{"compound": "Li-Tl-In compound Li6Tl3In", "space_group": "#11", "method": "DFT-r2SCAN", "number of electrons in occupied 6s states per Tl atom": 1.5, "DOS-weighted average of E − E_F over occupied Tl 6s states [eV]": -6.51, "number of electrons in occupied 6p states per Tl atom": 2.4, "DOS-weighted average of E − E_F over occupied Tl 6p states [eV]": -1.93, "number of electrons in occupied 5s states per In atom": 1.4, "DOS-weighted average of E − E_F over occupied In 5s states [eV]": -5.28}
{"compound": "Ag5Zn2Ga5", "space_group": "C2/m", "method": "DFT-r2SCAN", "imaginary dielectric function ε_2 (interband only) at 3 eV": 9.4, "imaginary dielectric function ε_2 (interband only) at 5 eV": 3.2}
{"compound": "Zn-In compound Zn3In5", "space_group": "#2", "method": "DFT-r2SCAN", "mean net atomic charge of Zn from Bader analysis [e]": -0.19, "mean net atomic charge of In from Bader analysis [e]": 0.11}
{"compound": "cobalt platinum nitride (Co3PtN)", "space_group": "#221", "method": "DFT-r2SCAN", "real dielectric function ε_1(633 nm)": 1.3, "dielectric loss factor ε″ at 633 nm wavelength": 26}
{"compound": "strontium arsenide (SrAs)", "space_group": "#71", "method": "r2SCAN+rVV10", "average volume per atom [A^3/atom]": 32.3}
{"compound": "Ti-Fe-Rh-Zn compound TiFeRh4Zn2", "space_group": "#123", "method": "DFT-r2SCAN", "average volume per atom [A^3/atom]": 13.5}
{"compound": "C15H13CdN3O5S", "space_group": "#2", "method": "r2SCAN+rVV10", "mean net atomic charge of N from Bader analysis [e]": -1.33, "mean net atomic charge of H from Bader analysis [e]": 0.19, "mean net atomic charge of Cd from Bader analysis [e]": 1.36, "mean net atomic charge of C from Bader analysis [e]": 0.21, "mean net atomic charge of O from Bader analysis [e]": -1.38, "mean net atomic charge of S from Bader analysis [e]": 4.03}
{"compound": "rubidium lanthanum promethium oxide (Rb3LaPm2O6)", "space_group": "#12", "method": "r2SCAN shifted to the HSE06 gap", "long-wavelength refractive index": 1.85, "electronic dielectric constant": 3.43, "refractive index at a wavelength of 589 nm": 1.88, "long-wavelength Δn": 0.080, "birefringence value (Δn) at λ = 589 nm": 0.087, "Abbe number": 36}
{"compound": "Bi2Cu2O2TeS", "space_group": "#99", "method": "DFT-r2SCAN", "computed lowest direct bandgap including spin-orbit interaction [eV]": 0.09}
{"compound": "La-Ni-In compound La3Ni4In7", "space_group": "#12", "method": "DFT-r2SCAN", "number of electrons in occupied 5s states per In atom": 1.1, "DOS-weighted average of E − E_F over occupied In 5s states [eV]": -5.71, "number of electrons in occupied 5p states per In atom": 2.1, "DOS-weighted average of E − E_F over occupied In 5p states [eV]": -2.70}
{"compound": "Sn4(PO4)3", "space_group": "R3c", "system": "119Sn Mössbauer spectrum", "method": "DFT-r2SCAN", "mean IS (vs. CaSnO3 or SnO2) [mm/s]": 2.56}
{"compound": "calcium zirconium iridium oxide (CaZr2IrO8)", "space_group": "#65", "method": "DFT-r2SCAN", "DOS effective mass m_d* of the conduction band [mₑ]": 8.2, "effective density of states for electrons at T = 300 K [per cm³]": 5.8e+20, "splitting between the lowest CB and the next like-spin CB [eV]": 0.19, "effective hole mass [mₑ]": 1.4, "effective hole mass for density of states calculations [mₑ]": 4.0, "N_V (300 K) [per cm³]": 2e+20}